When Pd5C3Bi (space group #164) is calculated with r2SCAN meta-GGA, the ρ is 9.39 g/cm³, the energy above the convex hull of competing phases is 285 meV/atom, the E_coh is 4.91 eV per atom and the DOS at EF is 0.67 per eV per atom. We ran r2SCAN meta-GGA on the RbPO3(111) surface (space group #15) and found that its E_surf is 0.1 J m⁻². We ran r2SCAN meta-GGA on Cr4B (space group Pmmm) and found that its magnetic moment is 0.1 μB per atom. When MgSO4·5H2O (space group P-1) is calculated with HSE06 hybrid DFT, the calculated direct band gap is 7.47 eV. We ran r2SCAN meta-GGA on Sc6MnNi (space group #160) and found that its volume is 22 A^3/atom. We ran r2SCAN+U on CuRuO2 (space group #11) and found that its magnetic moment is 0.0 μB per atom. When Li4Hg2O3 (space group #12) is calculated with AFQMC on cohesion (with the RPA's size correction), the AFQMC cohesive energy is 3.21 eV per atom and the relative correlation contribution to the cohesive energy is 44 %. When Ba2Sb2Te5 (space group #19) (non-spin-polarized) is calculated with HSEsol, the calculated direct band gap is 1.31 eV and the ρ is 6.03 g/cm³. When Sr2Co2ScN3 (space group #12) is calculated with r2SCAN meta-GGA, the E_f is -0.9 eV per atom. When Sb5B24O2N22Br6F (space group #1) is calculated with diffusion Monte Carlo on cohesion (with LDA's fixed nodes, against r2SCAN+rVV10), the cohesive energy correction ΔE_coh from diffusion quantum Monte Carlo is -0.13 eV per atom. We ran r2SCAN+U on CoZrRuO6 (space group #163) and found that its magnetic moment is 0.0 μB per atom. We ran r2SCAN+rVV10 on IrZn2Sb (space group #12) and found that its volume is 17 A^3/atom. When Ce2YH6 (space group #139) is calculated with r2SCAN meta-GGA (remark: the magnetic order is undecided), the site magnetic moment (max.) is 0.91 Bohr magnetons, the magnetization is 0.00 T, the abs(P(EF)) is 0.00 % and the FM stabilisation energy against the most favourable competing order is -2 meV per magnetic atom. We ran r2SCAN meta-GGA on Y2C (space group #164) and found that its E_f is -0.4 eV per atom. When NaHgAs (space group #62) (start: HSE06) is calculated with G0W0@HSE06 with spin-orbit coupling, the classification margin from one-shot GW is 0.81 eV, the signed inversion gap at the G0W0 level (negative when bands are inverted) is -0.81 eV and the lasting inversion energy from one-shot GW is -0.81 eV. When Ta3Te (space group #129) is calculated with r2SCAN meta-GGA, the G is 27 GPa and the E is 72 GPa. We ran HSE06 hybrid DFT on V4O9(OH) (space group #39) and found that its calculated direct band gap is 2.14 eV and its ρ is 3.09 g/cm³. We ran G0W0@r2SCAN, before the exciton on InGaS3 (space group P61) and found that its calculated G₀W₀ quasiparticle gap (excitonic effects neglected) is 3.53 eV. When MgTi4Mn2 (space group #166) is calculated with r2SCAN meta-GGA, the volume is 17 A^3/atom. When Ba4Fe6O13 (space group I-43m) is calculated with r2SCAN+U, the site magnetic moment (max.) is 3.69 Bohr magnetons, the magnetization is 0.00 T and the FM stabilisation energy against the most favourable competing order is -314 meV per magnetic atom. We ran r2SCAN meta-GGA on NaRuSiO5 (space group #15) and found that its ρ is 4.25 g/cm³, its energy above the convex hull of competing phases is 8 meV/atom and its E_coh is 5.29 eV per atom. We ran HSE06+D3 on BiCo2GaO5 (space group #63) and found that its magnetic moment is 0.0 μB per atom. When WOSe (space group #44) is calculated with r2SCAN+rVV10, the E_f is -1.3 eV per atom. We ran r2SCAN meta-GGA on BaFe2GeSe6 (space group #127) and found that its site magnetic moment (max.) is 3.36 Bohr magnetons, its magnetization is 0.00 T and its FM stabilisation energy against the most favourable competing order is -374 meV per magnetic atom. When Mg2GeO4 (space group Imma) is calculated with r2SCAN meta-GGA, the E_f is -2.6 eV per atom. We ran r2SCAN+U on SrMoO2 (space group P4/mmm) and found that its bulk modulus K is 112 GPa. We ran r2SCAN meta-GGA on Hf3BN5 (space group #55) and found that its ρ is 9.90 g/cm³, its energy above the convex hull of competing phases is 69 meV/atom and its E_coh is 7.16 eV per atom. When W3Ru3Cd (space group #164) is calculated with r2SCAN meta-GGA, the E_f is 0.2 eV per atom. When W9Si (space group P4/mbm) is calculated with r2SCAN meta-GGA, the E_f is 0.1 eV per atom. When Zr4CrCo3As4 (space group #6) is calculated with DFT (PBEsol), the bulk modulus K is 181 GPa. We ran r2SCAN meta-GGA on Be4AlO4N (space group #156) and found that its G is 177 GPa and its E is 422 GPa. When NiScO2 (space group C2/m) is calculated with HSE06 hybrid DFT, the calculated direct band gap is 2.37 eV.